* magnesium zinc gallium nitride MgZn$_{2}$GaN$_{3}$ in R3m: DFT (r2SCAN) calculated V(dE_g/dV) -3.89 eV, band gap pressure coefficient 25.8 meV per GPa, calculated change in the minimum direct gap per unit volumetric strain -3.89 eV